First-principles data

Calculations on Sm2O2Se (P-3m1) (at T = 300 K) with r²SCAN yield a phononic part of the thermal conductivity for heat flow along the crystallographic a axis of 15 W/(m·K), a lattice thermal conductivity κ_l in the b direction of 15 W/(m·K) and a phonon thermal conductivity parallel to c of 9.8 W/(m·K).
Calculations on Ba2SiTe2Se2 (P2_1/m) (at T = 300 K) with r²SCAN+rVV10 yield a κ_L of 1.1 W/(m·K), a lattice thermal conductivity without isotope scattering of 1.1 W/(m·K), a lattice contribution to the thermal conductivity with 100 nm grains of 0.86 W/(m·K), a lattice thermal diffusivity of 0.94 mm²/s, a heat capacity at constant volume (C_v) of 1.18 MJ/(m³ K) and a heat-capacity-weighted anharmonic phonon linewidth as a percentage of frequency of 2.1.
With r²SCAN, we obtain for Sr2CuO2Cl2 (I4/mmm) (at 600 K) a phononic part of the thermal conductivity for heat flow along the crystallographic a axis of 2.7 W/(m·K), a lattice thermal conductivity κ_l in the b direction of 2.7 W/(m·K) and a phonon thermal conductivity parallel to c of 0.65 W/(m·K).
Calculations on NaHoGeO4 (Pnma) (at T = 600 K) with r²SCAN yield a phononic part of the thermal conductivity for heat flow along the crystallographic a axis of 2.0 W/(m·K), a lattice thermal conductivity κ_l in the b direction of 3.0 W/(m·K) and a phonon thermal conductivity parallel to c of 2.2 W/(m·K).
With r²SCAN, we obtain for LiCrSnS4 (Imma) (at T = 600 K) a phononic part of the thermal conductivity for heat flow along the crystallographic a axis of 5.0 W/(m·K), a lattice thermal conductivity κ_l in the b direction of 4.7 W/(m·K) and a phonon thermal conductivity parallel to c of 4.5 W/(m·K).
Calculations on PdTiF6 (R-3) (at T = 600 K) with r²SCAN yield a phononic part of the thermal conductivity for heat flow along the crystallographic a axis of 2.1 W/(m·K), a lattice thermal conductivity κ_l in the b direction of 2.1 W/(m·K) and a phonon thermal conductivity parallel to c of 2.8 W/(m·K).
With r²SCAN, we obtain for SrAs2O6 (P-31m) (at 300 K) a κ_L of 13 W/(m·K), a lattice thermal conductivity without isotope scattering of 13 W/(m·K), a lattice contribution to the thermal conductivity with 100 nm grains of 9.2 W/(m·K), a lattice thermal diffusivity of 5.6 mm²/s, a heat capacity at constant volume (C_v) of 2.33 MJ/(m³ K) and a heat-capacity-weighted anharmonic phonon linewidth as a percentage of frequency of 0.97.
With r²SCAN, we obtain for rhodium tetrafluoride (Fdd2) (at T = 300 K) a κ_L of 4.9 W/(m·K), a lattice thermal conductivity without isotope scattering of 4.9 W/(m·K), a lattice contribution to the thermal conductivity with 100 nm grains of 3.3 W/(m·K), a lattice thermal diffusivity of 1.9 mm²/s, a heat capacity at constant volume (C_v) of 2.64 MJ/(m³ K) and a heat-capacity-weighted anharmonic phonon linewidth as a percentage of frequency of 2.2.
With r²SCAN, we obtain for Ba2GaTaO6 (Fm-3m) (at T = 600 K) a κ_L of 4.1 W/(m·K), a lattice thermal conductivity without isotope scattering of 4.1 W/(m·K), a lattice contribution to the thermal conductivity with 100 nm grains of 3.4 W/(m·K), a lattice thermal diffusivity of 1.4 mm²/s, a heat capacity at constant volume (C_v) of 2.98 MJ/(m³ K) and a heat-capacity-weighted anharmonic phonon linewidth as a percentage of frequency of 4.7.
With r²SCAN, we obtain for In5GaS8 (I-4) (at T = 300 K) (remark: metallic, and in good metals electrons carry most of the heat; the lattice part leaves out scattering by electrons, so may be too high) a κ_L of 0.59 W/(m·K), a lattice thermal conductivity without isotope scattering of 0.59 W/(m·K), a lattice contribution to the thermal conductivity with 100 nm grains of 0.56 W/(m·K), a lattice thermal diffusivity of 0.36 mm²/s, a heat capacity at constant volume (C_v) of 1.65 MJ/(m³ K) and a heat-capacity-weighted anharmonic phonon linewidth as a percentage of frequency of 7.9.
With r²SCAN, we obtain for SrLaON (Pmma) (at T = 600 K) a phononic part of the thermal conductivity for heat flow along the crystallographic a axis of 7.0 W/(m·K), a lattice thermal conductivity κ_l in the b direction of 4.1 W/(m·K) and a phonon thermal conductivity parallel to c of 3.9 W/(m·K).
Calculations on chromium(III) oxychloride (Pmmn) (at T = 600 K) with r²SCAN+U+rVV10 yield a κ_L of 12 W/(m·K), a lattice thermal conductivity without isotope scattering of 12 W/(m·K), a lattice contribution to the thermal conductivity with 100 nm grains of 8.1 W/(m·K), a lattice thermal diffusivity of 5.0 mm²/s, a heat capacity at constant volume (C_v) of 2.46 MJ/(m³ K) and a heat-capacity-weighted anharmonic phonon linewidth as a percentage of frequency of 1.8.
With r²SCAN+rVV10, we obtain for BaSr2Sb2 (P-3m1) (at 600 K) a phononic part of the thermal conductivity for heat flow along the crystallographic a axis of 0.87 W/(m·K), a lattice thermal conductivity κ_l in the b direction of 0.87 W/(m·K) and a phonon thermal conductivity parallel to c of 1.1 W/(m·K).
Calculations on SrCo2(AsO4)2 (P-1) (at T = 300 K) with r²SCAN+U yield a phononic part of the thermal conductivity for heat flow along the crystallographic a axis of 1.6 W/(m·K), a lattice thermal conductivity κ_l in the b direction of 1.3 W/(m·K) and a phonon thermal conductivity parallel to c of 1.4 W/(m·K).
With r²SCAN, we obtain for barium vanadium sulfide (Cc) (at T = 600 K) a κ_L of 0.67 W/(m·K), a lattice thermal conductivity without isotope scattering of 0.67 W/(m·K), a lattice contribution to the thermal conductivity with 100 nm grains of 0.62 W/(m·K), a lattice thermal diffusivity of 0.39 mm²/s, a heat capacity at constant volume (C_v) of 1.70 MJ/(m³ K) and a heat-capacity-weighted anharmonic phonon linewidth as a percentage of frequency of 7.0.
With r²SCAN, we obtain for Ba2HfTiN4 (P4mm) (at T = 600 K) a phononic part of the thermal conductivity for heat flow along the crystallographic a axis of 3.8 W/(m·K), a lattice thermal conductivity κ_l in the b direction of 3.8 W/(m·K) and a phonon thermal conductivity parallel to c of 2.4 W/(m·K).
Calculations on GdTaO4 (P2/c) (at 600 K) with r²SCAN yield a κ_L of 3.7 W/(m·K), a lattice thermal conductivity without isotope scattering of 3.7 W/(m·K), a lattice contribution to the thermal conductivity with 100 nm grains of 3.0 W/(m·K), a lattice thermal diffusivity of 1.2 mm²/s, a heat capacity at constant volume (C_v) of 3.03 MJ/(m³ K) and a heat-capacity-weighted anharmonic phonon linewidth as a percentage of frequency of 4.0.
With r²SCAN, we obtain for Dy3BeCrS7 (P6_3) (at T = 600 K) a phononic part of the thermal conductivity for heat flow along the crystallographic a axis of 0.86 W/(m·K), a lattice thermal conductivity κ_l in the b direction of 0.86 W/(m·K) and a phonon thermal conductivity parallel to c of 1.7 W/(m·K).
With r²SCAN+rVV10, we obtain for Sr3Te2Se (Immm) (at 300 K) a phononic part of the thermal conductivity for heat flow along the crystallographic a axis of 6.0 W/(m·K), a lattice thermal conductivity κ_l in the b direction of 6.8 W/(m·K) and a phonon thermal conductivity parallel to c of 5.7 W/(m·K).
Calculations on Tb2CuGe4O12 (P-1) (at 600 K) with r²SCAN yield a κ_L of 2.1 W/(m·K), a lattice thermal conductivity without isotope scattering of 2.2 W/(m·K), a lattice contribution to the thermal conductivity with 100 nm grains of 1.8 W/(m·K), a lattice thermal diffusivity of 0.76 mm²/s, a heat capacity at constant volume (C_v) of 2.84 MJ/(m³ K) and a heat-capacity-weighted anharmonic phonon linewidth as a percentage of frequency of 4.7.
With r²SCAN+rVV10, we obtain for Ca3SbP (Pnma) (at 600 K) a κ_L of 0.79 W/(m·K), a lattice thermal conductivity without isotope scattering of 0.79 W/(m·K), a lattice contribution to the thermal conductivity with 100 nm grains of 0.74 W/(m·K), a lattice thermal diffusivity of 0.59 mm²/s, a heat capacity at constant volume (C_v) of 1.34 MJ/(m³ K) and a heat-capacity-weighted anharmonic phonon linewidth as a percentage of frequency of 7.9.
With r²SCAN, we obtain for ScGaAl2S6 (C2/c) (at T = 300 K) a phononic part of the thermal conductivity for heat flow along the crystallographic a axis of 1.1 W/(m·K), a lattice thermal conductivity κ_l in the b direction of 1.1 W/(m·K) and a phonon thermal conductivity parallel to c of 1.6 W/(m·K).
Calculations on TlSmS2 (R-3m) (at 300 K) with r²SCAN+rVV10 yield a κ_L of 2.0 W/(m·K), a lattice thermal conductivity without isotope scattering of 2.0 W/(m·K), a lattice contribution to the thermal conductivity with 100 nm grains of 1.6 W/(m·K), a lattice thermal diffusivity of 1.4 mm²/s, a heat capacity at constant volume (C_v) of 1.47 MJ/(m³ K) and a heat-capacity-weighted anharmonic phonon linewidth as a percentage of frequency of 3.8.
Calculations on BaSnSi3O9 (P-6c2) (at 300 K) with r²SCAN yield a phononic part of the thermal conductivity for heat flow along the crystallographic a axis of 2.9 W/(m·K), a lattice thermal conductivity κ_l in the b direction of 2.9 W/(m·K) and a phonon thermal conductivity parallel to c of 4.5 W/(m·K).